AlP<sub>3</sub> (R-3m, #166) | PET-OMAD-S (machine-learned potential) | lowest optical phonon at the zone centre (negative if imaginary): 127.4 cm⁻¹
Mg<sub>2</sub>ZnS<sub>3</sub> (Cc, #9) | B3LYP | calculated widest gap near the Fermi level: 4.458 eV | calculated gap between filled and empty levels: 4.458 eV
Be<sub>3</sub>SeS<sub>2</sub> (C2/m, #12) | r²SCAN+D3(BJ) | volume: 16.6 Å³ per atom
SrAgSBr (P4/nmm, #129) | DFT-PBEsol | volume: 24.8 Å³ per atom